CuIn2Bi (R3m, #160), at 6 GPa | PBEsol | density of states N(E) averaged over approximately EF ± 0.2 eV 0.407 states/eV per atom | mean Fermi speed 9.612 10⁵ m/s
hcp Cu (P63/mmc, #194), +4.5% biaxial strain in the (0001) plane | sX-LDA | density of states N(E) averaged over approximately EF ± 0.2 eV 0.211 states/eV per atom | mean Fermi speed 15.14 10⁵ m/s
NiCuIn (Imma), at 4.5 GPa | PBEsol | density of states N(E) averaged over approximately EF ± 0.2 eV 0.499 states/eV per atom
Fe2C (I4/mcm, #140) | BLYP | density of states N(E) averaged over approximately EF ± 0.2 eV 0.793 states/eV per atom | spin polarisation of the electronic states near the Fermi level -37.21 % | highest spin magnetic moment among all atomic sites 1.770 μ_B
SrCo2SiGe (I4mm, #107) | HSE06 (remark: doubtful: a missing or small moment may come from starting with too little spin, or none) | density of states N(E) averaged over approximately EF ± 0.2 eV 0.205 states/eV per atom | G_VRH 70.29 GPa | aggregate Young's modulus Y (VRH) 164.6 GPa | C11 232.1 GPa | C12 41.20 GPa | C13 49.47 GPa
Ta7Ir (Im-3m, #229) | HSE12s | density of states N(E) averaged over approximately EF ± 0.2 eV 0.755 states/eV per atom
HfZr5GaSb2 (Amm2, #38), -2% biaxial strain in the (001) plane | r2SCAN | density of states N(E) averaged over approximately EF ± 0.2 eV 0.323 states/eV per atom | strain-induced change in total energy 11.92 meV atom⁻¹ | mean biaxial stress (tension positive) -4.449 GPa
AuIn2 (Fm-3m) | HSE06 (remark: doubtful: the k-mesh, or the interpolation on it, may be too coarse) | density of states N(E) averaged over approximately EF ± 0.2 eV 0.305 states/eV per atom | mean Fermi speed 13.85 10⁵ m/s
V5MnSi2 (P-4m2, #115), +1.5% uniaxial strain along [001] | AM05 | density of states N(E) averaged over approximately EF ± 0.2 eV 0.719 states/eV per atom
Rh7Ag (Fm-3m, #225), +1.2% biaxial strain in the (001) plane | optB86b-vdW | density of states N(E) averaged over approximately EF ± 0.2 eV 1.630 states/eV per atom
Sr2In6Pb (P-3m1, #164) | OFR2 | density of states N(E) averaged over approximately EF ± 0.2 eV 0.464 states/eV per atom
BaLaTi2N5 (P4/mmm, #123), +1.5% uniaxial strain along [001] | LDA | density of states N(E) averaged over approximately EF ± 0.2 eV 0.605 states/eV per atom
Nb3GaN (Cmcm, #63), -1.6% biaxial strain in the (001) plane | r2SCAN | density of states N(E) averaged over approximately EF ± 0.2 eV 0.476 states/eV per atom | strain-induced change in total energy 9.319 meV atom⁻¹ | mean biaxial stress (tension positive) -6.572 GPa
BaMg2Ag3 (P4/mmm, #123) | r²SCAN+rVV10 (remark: doubtful) | density of states N(E) averaged over approximately EF ± 0.2 eV 0.401 states/eV per atom
Y3Au2Mg3 (P-62m, #189) | SG4 | density of states N(E) averaged over approximately EF ± 0.2 eV 0.848 states/eV per atom
FeIr4In3 (P4/mmm, #123), +2.4% biaxial strain in the (001) plane | PBEsol+SOC | density of states N(E) averaged over approximately EF ± 0.2 eV 0.510 states/eV per atom | highest spin magnetic moment among all atomic sites 3.174 μ_B | maximum magnitude of the site-projected orbital moment 0.092 μ_B